DFT results

| formula | space group | system | method | remark | result |
|---|---|---|---|---|---|
| NiRu | P4/mmm | - | revPBE | - | density of states within about 0.2 eV of the Fermi level 1.432 states/eV per atom; mean Fermi velocity 3.638 10⁵ m/s |
| MoN$_{4}$NbTi$_{2}$ | P4/mmm | - | r²SCAN | - | density of states within about 0.2 eV of the Fermi level 0.521 states/eV per atom |
| As$_{2}$GaIn$_{2}$Sb | P3m1 | -0.8% uniaxial strain along [0001] | GGA-PBE | - | density of states within about 0.2 eV of the Fermi level 0.068 states/eV per atom |
| GaMnNiPt | F-43m | - | GGA-PBE | - | density of states within about 0.2 eV of the Fermi level 0.624 states/eV per atom; mean Fermi velocity 4.788 10⁵ m/s; spin polarisation near the Fermi level -30.30 %; largest spin moment on one atom 3.605 μB |
| A7 Sb | - | - | PBE+D3(BJ) | doubtful | density of states within about 0.2 eV of the Fermi level 0.079 states/eV per atom |
| TaTi | Pm-3m | - | PW91 | - | density of states within about 0.2 eV of the Fermi level 1.957 states/eV per atom; mean Fermi velocity 3.821 10⁵ m/s |
| Ge$_{3}$SiTi$_{2}$ | C2 | +1% uniaxial strain along [001] | GGA-PBEsol | - | density of states within about 0.2 eV of the Fermi level 0.373 states/eV per atom |
| HfNbSi$_{2}$ | R-3m | - | r²SCAN | - | density of states within about 0.2 eV of the Fermi level 0.542 states/eV per atom; mean Fermi velocity 4.196 10⁵ m/s |
| PtRu$_{5}$ | P-6m2 | - | r²SCAN | - | density of states within about 0.2 eV of the Fermi level 0.900 states/eV per atom |
| TiPt2Se6 | P-3m1 | +2.4% biaxial strain in the (0001) plane | GFN1-xTB (tight binding) | - | density of states within about 0.2 eV of the Fermi level 0.870 states/eV per atom; energy relative to the unstrained cell 6.451 meV/atom; mean in-plane stress, positive in tension 2.312 GPa |
| hcp Al | P6$_{3}$/mmc | -0.8% biaxial strain in the (0001) plane | GGA-PBE | - | density of states within about 0.2 eV of the Fermi level 0.423 states/eV per atom; energy relative to the unstrained cell 1.501 meV/atom; mean in-plane stress, positive in tension -1.741 GPa |
| rock-salt HfN | - | -3% uniaxial strain along [001] | RPBE | - | density of states within about 0.2 eV of the Fermi level 0.301 states/eV per atom; mean Fermi velocity 10.82 10⁵ m/s; energy relative to the unstrained cell 17.86 meV/atom; uniaxial stress, positive in tension -17.24 GPa |
| orthorhombic Cu$_{2}$GeSe$_{3}$ | - | +0.5% biaxial strain in the (001) plane | r²SCAN | - | density of states within about 0.2 eV of the Fermi level 0.133 states/eV per atom |
| NbO$_{6}$Pb$_{2}$Ti | P4/mmm | - | LDA | - | density of states within about 0.2 eV of the Fermi level 0.224 states/eV per atom |
| La2NiTiO6 | P4/mmm | - | LDA | - | density of states within about 0.2 eV of the Fermi level 0.186 states/eV per atom; spin polarisation near the Fermi level 4.40 % |
| CSi$_{3}$ | R3m | -3% uniaxial strain along [0001] | PBE+D3(BJ) | - | density of states within about 0.2 eV of the Fermi level 0.166 states/eV per atom; mean Fermi velocity 6.324 10⁵ m/s; uniaxial stress, positive in tension -6.646 GPa |